{"formula": "Bi2 Ca1", "sg": "Cmcm, #63", "case": "face: (0 1 0), rich: Bi", "xc": "r2SCAN+rVV10", "surface energy of the most stable (010) termination in the Bi-rich limit [J m⁻²]": 0.54}